Simulation summary

We ran r²SCAN on a Zn atom (bonded to 5 O; 3.13 Å from the defect) at an O vacancy holding one H (charge -1; as H on metal; the missing O was bonded to 1 In and 2 Zn; nearest metals Zn at 1.9 Å, In at 2.2 Å, Zn at 2.4 Å, Ga at 3.0 Å and Zn at 3.5 Å) in amorphous InGaZnO4 (remark: such values missed their lab check; a learned potential made the glass; metals trap two of the electrons, and in HSE06 such forms are almost never as stable as charge +1) and found that its quadrupole coupling C_Q of ⁶⁷Zn is -27.4 MHz and its field-gradient asymmetry η is 0.82.